DFT results

a 5-atom Mo cluster on β-Si3N4(10-10) with 4.5 NH2 and 4.5 NH per nm², lowest flat-lying form / r²SCAN+rVV10 (remark: the flat form isn't level) / sum of the Hirshfeld spin moments of the cluster atoms: 0.1 Bohr magnetons